Simulation summary

* MnCo4Ni8 (C2/m), (100) facet, 11.7 Å slab: r²SCAN vacuum work function 4.33 eV